Computed values

Formula	Space group	Case	Functional	Density of states within about 0.2 eV of the Fermi level [states/eV per atom]	Energy relative to the unstrained cell [meV/atom]	Mean in-plane stress, positive in tension [GPa]
Ti2Cr	Cmcm, no. 63	-1.5% (001) biaxial strain	HSE06	0.819	5.739	-4.253